Computed values

rock-salt calcium telluride (Fm-3m, cubic) was studied in PBEsol, where its heat of formation equals -1.65 eV/atom. As measured, it has a formation enthalpy of -272.1 kJ/mol.

Sc2Al3GaN6 (Cm) was studied in r2SCAN (remark: doubtful: it includes the strain energy of another functional's geometry), where its heat of formation equals -1.41 eV/atom.